| Crystal | Space group | System | Functional | Remark | Result |
|---|---|---|---|---|---|
| Ga<sub>6</sub>P<sub>3</sub>AsSb<sub>2</sub> | Pm | - | PBE+D3(BJ) | - | calculated highest occupied to lowest unoccupied eigenvalue gap 0.000 eV |
| MgZnCl4 | P-4m2 | Se substituting for Cl (next to 2 Zn), 6.25% Se | PBE0@PBE | - | calculated highest occupied to lowest unoccupied eigenvalue gap 2.766 eV; net spin magnetic moment per cell 1 μ_B; max. atomic spin moment m<sub>s</sub> 0.376 μ_B |
| ordered InSb<sub>0.5</sub>As<sub>0.5</sub> | P-4m2 | - | LAK | - | calculated highest occupied to lowest unoccupied eigenvalue gap 0.000 eV |
| ordered Ge<sub>0.875</sub>Si<sub>0.125</sub> | Cmm2 | neutral Ge vacancy defect (Vac<sub>Ge</sub>) (site 4 of 5), 32-atom cell | GFN1-xTB (tight binding) | - | calculated highest occupied to lowest unoccupied eigenvalue gap 0.000 eV |
| GST (Ge<sub>2</sub>Sb<sub>2</sub>Te<sub>5</sub>) | Cm | Al replacing Ge (Al<sub>Ge</sub>) (site 2 of 2), 1 in 8 | rev-vdW-DF2 | - | calculated highest occupied to lowest unoccupied eigenvalue gap 0.000 eV |
| ordered Si<sub>0.5</sub>Ge<sub>0.375</sub>Sn<sub>0.125</sub> | P3m1 | neutral antisite Ge on the Si sublattice (Ge<sub>Si</sub>) (next to 4 Ge), 32-atom cell | optB86b-vdW | - | calculated highest occupied to lowest unoccupied eigenvalue gap 0.000 eV |
| In<sub>3</sub>P<sub>2</sub>As | P3m1 | - | rev-vdW-DF2 | - | calculated highest occupied to lowest unoccupied eigenvalue gap 0.000 eV |
| Cd3Hg3S2Se4 | P3m1 | - | DFT (PBEsol) | - | calculated highest occupied to lowest unoccupied eigenvalue gap 0.000 eV |
| Al<sub>2</sub>NP | P3m1 | neutral O in an interstitial position (O<sub>i</sub>), under -2% of biaxial strain in the (0001) plane (on the ordered crystal's own axes), 36-atom cell | hybrid DFT (HSE06) | - | calculated highest occupied to lowest unoccupied eigenvalue gap 0.192 eV |
| Bi<sub>2</sub>Sb<sub>4</sub>Te<sub>9</sub> | P1 | P replacing Te (P<sub>Te</sub>) (site 3 of 9), 1 in 18 | PBE+D3(BJ) | - | calculated highest occupied to lowest unoccupied eigenvalue gap 0.000 eV |
| Ca<sub>2</sub>SrMgSi<sub>2</sub> | P2<sub>1</sub>/c | - | PW91 | - | calculated highest occupied to lowest unoccupied eigenvalue gap 0.111 eV |
| Ga<sub>5</sub>AlSb<sub>6</sub> | P1 | Si replacing Ga (Si<sub>Ga</sub>) (site 5 of 5), 1 in 10 | DFT (PBE) | - | calculated highest occupied to lowest unoccupied eigenvalue gap 0.000 eV |
| BiSbTe<sub>3</sub> | C2/m | As replacing Te (As<sub>Te</sub>) (next to 3 Sb), 1 in 18 | DFT (LDA) | - | calculated highest occupied to lowest unoccupied eigenvalue gap 0.000 eV |
| Ga2AlAsSb2 | Cm | - | DFT (PBE) | - | calculated highest occupied to lowest unoccupied eigenvalue gap 0.021 eV |
| ordered Ge<sub>0.5</sub>Si<sub>0.5</sub>O<sub>2</sub> | Cmmm | N replacing O (N<sub>O</sub>) (next to 2 Ge and 1 Si), 1 in 16 | HSE06@PBE | - | calculated highest occupied to lowest unoccupied eigenvalue gap 2.545 eV; net spin magnetic moment per cell 1 μ_B; max. atomic spin moment m<sub>s</sub> 0.286 μ_B |
| GeS | R3m | Sb substituting for S, under -3% of biaxial strain in the (0001) plane, 12.5% Sb | DFT (PBEsol) | doubtful: it relaxed to a cell whose proportions differ from the given one's by over 8% | calculated highest occupied to lowest unoccupied eigenvalue gap 0.000 eV |